DFT results

According to rev-vdW-DF2, the reaction AlH(CH3)2* → Al(CH3)2* + H* on Al/Cu-terminated η2-CuAl(001) (axes b < c < a) (remark: this method puts whole depositions too far uphill) has a surface reaction energy ΔE, each adsorbate in its own cell of 0.24 eV.

At the r²SCAN+rVV10//rev-vdW-DF2 level, Al(C2H5)I2* → AlI2* + C2H5* on D0₂₃ ZrAl3(110) (Al-terminated) (remark: this method puts whole depositions too far uphill) shows a surface reaction energy ΔE, each adsorbate in its own cell of 0.14 eV.

At the rev-vdW-DF2 level, the reaction CH3CH2I* → CH2CH2I* + H* on Mo(110) precovered with 5.3 I per nm² (1.12 nm² cell) (remark: not checked against measurements; the layer rearranges into a higher form than its reference, and a lower one may exist) shows a surface reaction energy ΔE, each adsorbate in its own cell of 0.42 eV.

According to RPBE//rev-vdW-DF2, O2 dissociation (O2* → 2 O*) on Ir(111) with 7.8 preadsorbed CO per nm² (surface cell area 1.03 nm²) (remark: not checked against measurements) has a surface reaction energy ΔE, each adsorbate in its own cell of -1.95 eV.

According to rev-vdW-DF2//r²SCAN+rVV10, the reaction O-AlMe(OiPr)* + NH2 → O-AlMe(OCMe2)* + NH3 (hydrogen abstraction by a radical; following O-H* + AlMe2(OiPr) → O-AlMe(OiPr)* + CH4; the grafted Al is bonded to one O and one OH of the surface) on hydroxylated α-cristobalite SiO2(101) (single silanols, 4.9 OH/nm²) (1.63 nm² supercell) (remark: not checked against measurements; other bonds change too) has an E_rxn (non-interacting reactants to non-interacting products) of -0.67 eV, a ΔE_rxn from separated reactants to products still adsorbed on the surface of -1.79 eV and a ΔE for desorption of the volatile product of 1.12 eV.

At the HSE06-D3(BJ)//r²SCAN+rVV10 level, the reaction SiH3* → SiH2* + H* (decomposition of an adsorbed fragment; the group's H moves to a surface Si atom that is two bonds from its site) at the two atoms of one dimer (Si-SiH3 and Si-H) on otherwise clean Si (001)-2×1 surface with +3.0% in-plane lattice strain (2.51 nm² surface cell) (remark: not checked against measurements; a bare dimer is flat rather than buckled in some state; its electronic state is in doubt; on this stretched face a flat dimer may be lower) shows a ΔE_rxn of 0.52 eV.

According to PBE0-D3(BJ) on r²SCAN+rVV10 geometries, the reaction Si-CH3 + HBr → Si-Br + CH4 of one molecule with one Si-CH3 bond in organosilicate glass (SiCOH) with one methyl group to three Si (modelled as Si30C10O55H30) (at one 1.84 Å bond picked for a low product, with the attacked Si bonded to 3 O and 1 C, and the leaving C to 3 H and 1 Si at angles of 111°, 111° and 111° to the bond) (remark: the same calculation in r2SCAN+rVV10 missed its lab check on reaction energies; the glass is a bond-switching model) has a reaction energy ΔE (from the isolated molecule and bare glass, byproduct released as gas, negative if favorable) of -0.99 eV.

According to rev-vdW-DF2, formation of cyclo[CH2CH2CH2CHCH]* and H* from cyclo[CH2CH2CH2CH2CH]* on the RuAl(110) facet with Al/Ru termination (remark: not checked against measurements) has a surface reaction energy ΔE, each adsorbate in its own cell of -0.45 eV.